Calculated properties

interstitial hydrogen near the interface between amorphous HfO₂ and the underlying amorphous Al₂O₃, depth of 0.8 Å in amorphous Al₂O₃ from interface 2, 1 O neighbor(s) in charge state +1, 2 Hf neighbor(s) in charge state -1 | HSE06 (remark: one site in one model; the H stays a proton, with its electrons on the stack's own atoms; not converged with the cell's size; a charge may be bound only by the small cell; its depth differs with its charge; this method missed its lab check) | effective correlation energy U (charge 0): -3.11 eV
elemental silicon, Ga-vacancy pair (Ga_Si–Va_Si), charge 0, spin 1/2, about Cs symmetry, nucleus: Si with 4 Si at 2.36 Å, 5.92 Å from the atom with the most spin | HSE06 | net spin on the atom (in its Voronoi cell): 0.013 electrons | net s spin on the atom (in its PAW sphere): 0.001 electrons | net p spin on the atom (in its PAW sphere): 0.004 electrons
bare Si0.5Ge0.5(100), with buckled dimers (p(2×2)), recoil ejection of Si from the surface, kick 50° from the outward normal at a random open azimuth to the Si atom, which has 3 Si-Ge bonds to the surface and lies 0.88 Å below the highest atom, 1.22 nm² cell at 0 K | RPBE on r2SCAN geometries (remark: not checked against measurements) | frozen-atom removal energy (to take neutral Si far away with every atom frozen): 5.18 eV
loss of H⁻ from IrH(PF₃) on gas-phase electron attachment to leave neutral Ir(PF₃) | PBE0-D3(BJ)//ωB97X-D3(BJ) (remark: not checked against measurements; includes a large, rough spin-orbit shift) | thermochemical threshold energy at 0 K: 2.11 eV
AlEt3 adsorbed on bare β-Ga2O3(010), coverage 0.73 per nm², reacted: split into AlC4H10 (on Ga and O) and C2H5 (on Ga), 1 Al-C bond opened | ωB97M-V//r2SCAN+rVV10 (remark: not checked against measurements; counts from the monomer, though the vapour can be largely dimers; the surface is metastable, as it has a lower form; other products may be lower) | reactive adsorption energy from the gas (negative if exothermic): -5.28 eV
ligand exchange [Cd(H₂O)₇]²⁺ + C₆H₄N₃⁻ ⇄ [Cd(C₆H₄N₃)(H₂O)₅]⁺ + 2 H₂O in aqueous medium, ligand, in any protonation state: benzotriazole | LC-ωPBE-D3(BJ)/SMD//B3LYP-D4 with no outer waters (remark: the same calculation in ωB97M-V/SMD missed its lab check; the method's mean absolute error on like measurements is 8.8 log units) | log10 of the binding constant at 25 °C: 10.4
dissociation of adsorbed Ta(CH₃)Cl₂ into Ta(CH₃)Cl* and Cl* on Al-terminated Al₃Ta(110) | harmonic transition-state theory on RPBE//rev-vdW-DF2 | log10 of the forward rate constant in s⁻¹ (200 °C): 9.2 | log10 of the forward rate constant in s⁻¹ (300 °C): 9.9 | log10 of the forward rate constant in s⁻¹ (400 °C): 10.4 | log10 of the backward rate constant in s⁻¹ (300 °C, per site at unit coverages): 8.6
N-doped monoclinic Hf₀.₅Zr₀.₅O₂ (P21/c) with N on 3.12% of anion sites and charge-compensating vacancies on 1.56% of O sites, in-plane cell vectors of the polar phase's (001) plane scaled by +2% biaxial strain, own orientation of lowest energy, one special quasi-random Hf₁₆Zr₁₆O₆₁N₂ cell | PBEsol (remark: not checked against measurements) | shortest edge of the pseudocubic cell: 5.137 Å | middle edge of the pseudocubic cell: 5.137 Å | longest edge of the pseudocubic cell: 5.343 Å